F on C's site next to Mg on Si's site in 4H-SiC (space group P63mc) (4H polytype, charge 0, spin 1/2, on the hexagonal site of C and the quasi-cubic site of Si, about C1 symmetry, nucleus: Si with 4 C at 1.88 to 1.89 Å, 2.92 Å from the atom with the most spin) was studied in DD-PBE0 on HSE06 geometries (remark: this charge is never the stable one; the isotropic part lacks core polarization), where its ²⁹Si isotropic hyperfine coupling constant equals -35.1 MHz and its ²⁹Si anisotropic hyperfine parameter b (with A∥ = a + 2b) equals -2.38 MHz.